RbCsAg₂Te₂ in P3̄m1 by HSE06 => formation energy -0.8 eV/atom
In₂Ga₂S₃Te in Pm by PBEsol (remark: without LO-TO splitting) => highest zone-center phonon 338 cm-1